Calculated properties

PET-OMat-S (machine-learned potential) gives TaNbC in P3m1 an elastic modulus C44 of 77.23 GPa.

PET-MAD-S 1.6 (machine-learned potential) gives Cd5HgS2Se4 in P3m1 an elastic modulus C44 of 13.35 GPa.

r2SCAN+rVV10 predicts that NbSe2Te2W in P-6m2 has an elastic modulus C44 of 14.35 GPa and an isotropic Poisson ratio (VRH) of 0.376.

PET-OMat-S (machine-learned potential) predicts that CaPbTe2 in R-3m has an elastic modulus C44 of 31.07 GPa.

PET-OMat-S (machine-learned potential) gives CoFeNi in P3m1 an elastic modulus C44 of 61.67 GPa, an isotropic Poisson ratio (VRH) of 0.347, a longitudinal sound velocity vl (polycrystalline) of 5.630 km/s, an isotropic aggregate VS of 2.727 km/s and a Debye temperature ΘD from the average sound velocity of 407.9 K. When CoFeNi (Fm-3m) is measured, the Poisson's ratio is 0.35 (polycrystal).

MACE-MPA-0 (machine-learned potential) predicts that Pb5SeTe4 in R-3m has an elastic modulus C44 of 30.60 GPa, an isotropic Poisson ratio (VRH) of 0.275, a longitudinal sound velocity vl (polycrystalline) of 2.922 km/s, an isotropic aggregate VS of 1.628 km/s and a Debye temperature ΘD from the average sound velocity of 166.0 K.

GGA-PBE gives Li3NaNb2O12Sb2 in R3 an elastic modulus C44 of 103.6 GPa and a frequency of the highest optical mode at Γ in the computed cell of 827.6 cm⁻¹.

EAM (force field) gives Fe4Ni in I4/m an elastic modulus C44 of 112.0 GPa.

MACE-MPA-0 (machine-learned potential) predicts that HfN2Zr in P-6m2 has an elastic modulus C44 of 126.8 GPa, an isotropic Poisson ratio (VRH) of 0.248, a longitudinal sound velocity vl (polycrystalline) of 6.589 km/s, an isotropic aggregate VS of 3.812 km/s and a Debye temperature ΘD from the average sound velocity of 550.9 K.

EAM (force field) gives AgAu4 in R-3m an elastic modulus C44 of 25.19 GPa, an isotropic Poisson ratio (VRH) of 0.407, a longitudinal sound velocity vl (polycrystalline) of 3.286 km/s, an isotropic aggregate VS of 1.299 km/s and a Debye temperature ΘD from the average sound velocity of 170.7 K.

Stillinger-Weber (force field) predicts that Cd4HgS5 in R3m has an elastic modulus C44 of 34.49 GPa, an isotropic Poisson ratio (VRH) of 0.249, a longitudinal sound velocity vl (polycrystalline) of 4.564 km/s, an isotropic aggregate VS of 2.637 km/s and a Debye temperature ΘD from the average sound velocity of 298.5 K.

SevenNet-l3i5 (machine-learned potential) predicts that GaAl2InO6 in R3 has an elastic modulus C44 of 82.63 GPa, a frequency of the highest optical mode at Γ in the computed cell of 670.2 cm⁻¹, a ΔE_mix vs. R3 GaAl3O6 and R3 GaIn3O6 of 46.17 meV/atom, an isotropic Poisson ratio (VRH) of 0.297, a longitudinal sound velocity vl (polycrystalline) of 7.613 km/s and an isotropic aggregate VS of 4.088 km/s.

SevenNet-0 (machine-learned potential) gives CdMgO5Zn3 in R3m an elastic modulus C44 of 25.53 GPa.

EAM (force field) predicts that Co3Fe2Ni2Pt in R3m has an elastic modulus C44 of 47.45 GPa and a frequency of the highest optical mode at Γ in the computed cell of 301.4 cm⁻¹.

rVV10 gives AlN in P-6m2 an elastic modulus C44 of 24.00 GPa.

MACE-MPA-0 (machine-learned potential) gives AgAsClIn in P3m1 an elastic modulus C44 of 7.09 GPa and an isotropic Poisson ratio (VRH) of 0.364.

GGA-PBE gives Co3Fe in Pm-3m an elastic modulus C44 of 129.3 GPa, a highest spin moment of any atom of 2.635 μB, an isotropic Poisson ratio (VRH) of 0.313, a longitudinal sound velocity vl (polycrystalline) of 6.044 km/s, an isotropic aggregate VS of 3.155 km/s and a Debye temperature ΘD from the average sound velocity of 470.4 K.

GGA-PBE predicts that Sc2AlN3 in I4/mmm has an elastic modulus C44 of 178.0 GPa.

EAM (force field) gives CoCuNi in P3m1 an elastic modulus C44 of 60.00 GPa.

PET-OMat-S (machine-learned potential) predicts that AgCoCu in P3m1 (remark: not the ground state) has an elastic modulus C44 of 36.63 GPa and an isotropic Poisson ratio (VRH) of 0.345.

SevenNet-0 (machine-learned potential) gives Co3NiPd4 in R-3m an elastic modulus C44 of 52.81 GPa, a frequency of the highest optical mode at Γ in the computed cell of 238.2 cm⁻¹, a ΔE_mix vs. R-3m CoPd and R-3m NiPd of 8.917 meV/atom, an isotropic Poisson ratio (VRH) of 0.343, a longitudinal sound velocity vl (polycrystalline) of 4.865 km/s and an isotropic aggregate VS of 2.380 km/s.

PET-OMat-S (machine-learned potential) predicts that AlCoNiTi in P4mm has an elastic modulus C44 of 83.13 GPa, an isotropic Poisson ratio (VRH) of 0.334, a longitudinal sound velocity vl (polycrystalline) of 6.095 km/s, an isotropic aggregate VS of 3.044 km/s and a Debye temperature ΘD from the average sound velocity of 435.3 K.

LDA predicts that defect chalcopyrite Al2Se4Zn has an elastic modulus C44 of 40.24 GPa, an isotropic Poisson ratio (VRH) of 0.249, a longitudinal sound velocity vl (polycrystalline) of 4.366 km/s, an isotropic aggregate VS of 2.524 km/s and a Debye temperature ΘD from the average sound velocity of 293.8 K.

GGA-PBE predicts that As4B2Ga3Sb in R3m has an elastic modulus C44 of 39.37 GPa.